Calculated properties

lanthanum cerium neodymium nitride La₄Ce₃NdN₈ [R3̄m, no. 166]; r²SCAN; volume: 17.4 Å³/atom